{"formula": "TiMoN", "sg": "I-4m2", "xc": "DFT (PBEsol)", "remark": "without LO-TO splitting", "highest optical phonon frequency at Γ [cm-1]": 670}